Within HSE06, low-density amorphous InGaZnO4 (4.75 g/cm³) with one O atom replaced by F (threefold O site in the pristine host with Ga at 1.83 Å and In at 2.10 and 2.21 Å, E_F = E_C, ½F2 and ½O2 as references) (remark: a learned potential made the glass; not checked against measurements; one site in one model) is found to have a defect formation energy E^f[X^q] for q = +1 of -0.49 eV.

CH2N on the (10-11) surface of ruthenium was studied in r2SCAN+rVV10//rev-vdW-DF2 (remark: the same calculation in rev-vdW-DF2 missed its lab check), where its formation energy referenced to gas-phase CH4, NH3 and H2 equals 0.46 eV.

CH3CHOH adsorbed on Mo(110) with an F precoverage of 10.7 nm⁻² (in-plane cell area 1.12 nm²) was studied in rev-vdW-DF2 (remark: this method missed its lab check on clean surfaces; the layer rearranges into a higher form than its reference, and a lower one may exist; the layer has a lower arrangement that the search missed), where its formation energy referenced to gas-phase CH4, H2O and H2 equals 1.21 eV and its shift in adsorption energy vs. the clean surface (positive if weaker) equals 0.23 eV.

Within RPBE//rev-vdW-DF2, Ir(C2H4)(CO)3 on the (111) surface of iridium (remark: the same calculation in rev-vdW-DF2 missed its lab check; a ligand is bound by another atom than usual; some starts fell apart, so it may be short-lived) is found to have an energy of formation from Ir(s), CH4(g), H2O(g) and H2(g) of 6.68 eV.

CH3C(O)NCH on the (111) surface of rhodium was studied in r2SCAN+rVV10//rev-vdW-DF2 (remark: the same calculation in rev-vdW-DF2 missed its lab check; some starts fell apart, so it may be short-lived; the slab's lower magnetic state isn't used), where its formation energy (gas-phase reference states: CH4, NH3, H2O, H2) equals 3.36 eV.